PET-MAD-S 1.6 (machine-learned potential) predicts that tetragonal RhPt5 (P4/mmm) has a K_0 of 221 GPa.
MACE-MPA-0 (machine-learned potential) gives tetragonal Ba2PbPdO4 (I4/mmm) (remark: doubtful: the cell and its end members may not have kept one structure) a mixing energy relative to Ba3PdO4 and Pb3PdO4 in the I4/mmm structure of -68.77 meV per atom.
r2SCAN meta-GGA predicts that V6Fe7 (R-3m) (remark: doubtful) has a magnetic moment of 0.93 μB per atom.
vdW-DF3-opt2 predicts that the (10-10) surface of trigonal Ti6N2O (P-31m) (17.8 Å thick) (remark: doubtful: it includes the strain energy of another functional's geometry) has a γ_surf of 2.88 J m-2.